W_Mo defect in an MIM stack of amorphous Al2O3 between Mo(110) electrodes with an excess of 6.2 O/nm², electrode termination layer at interface 1, bonded to 6 Mo and 3 O atoms, sheet density 8.9×10¹³/cm² / DFT-HSE06 (remark: one site in one model) / Bader charge of the W atom: 0.68 e
rhombohedral AlLaO3, W_{i} center / DFT-r2SCAN (remark: this charge state isn't settled) / Bader charge on W for defect charge state q = +1: 1.14 e / Bader charge on W for defect charge state q = 0: 0.98 e